AuAg₃ (Cmmm) was studied in r2SCAN (remark: doubtful), where its mean Fermi velocity ⟨vF⟩ equals 11.95 10⁵ m/s.